First-principles data

## C3H4KN3OS3 in P-1, triclinic
r²SCAN+rVV10 results
energy separation between the two highest valence bands: 0.04 eV

## LiCoC4O4 in P-43m
r²SCAN results
energy separation between the two highest valence bands: 0.00 eV

## SrCa3Sn4O12 in Pm, monoclinic
r²SCAN results
energy separation between the two highest valence bands: 0.04 eV

## K3Pr2TbSe6 in C2/m
r²SCAN+rVV10 results
energy separation between the two highest valence bands: 0.00 eV

## Rb2AgGaF6 in Fm-3m, cubic
r²SCAN results
energy separation between the two highest valence bands: 0.00 eV

## Cs2CeCu2Se4 in C2/m, monoclinic
r²SCAN+rVV10 results
energy separation between the two highest valence bands: 0.05 eV

## LuWO4Cl in P-1, triclinic
r²SCAN results
energy separation between the two highest valence bands: 0.13 eV

## Ta3AsP6O24 in R3, rhombohedral
r²SCAN results
energy separation between the two highest valence bands: 1.16 eV

## Na2Zn(OH)4 in P21/c
r²SCAN results
energy separation between the two highest valence bands: 0.00 eV

## Cs6GaSb3 in P21/m
r²SCAN+rVV10 results
energy separation between the two highest valence bands: 0.07 eV

## PdSiSeS2 in C2/m, monoclinic
r²SCAN+rVV10 results
energy separation between the two highest valence bands: 0.11 eV

## C17H11NO4 in P-1, triclinic
r²SCAN+rVV10 results
energy separation between the two highest valence bands: 0.08 eV

## KCaAsI6 in P312, trigonal
r²SCAN+rVV10 results
energy separation between the two highest valence bands: 0.00 eV

## PdSiS3 in C2/m, monoclinic
r²SCAN+rVV10 results
energy separation between the two highest valence bands: 0.14 eV

## C14H16N6O4 in P2_1, monoclinic
r²SCAN+rVV10 results
energy separation between the two highest valence bands: 0.00 eV

## ZnInGaO4 in R3m
r²SCAN results
energy separation between the two highest valence bands: 0.00 eV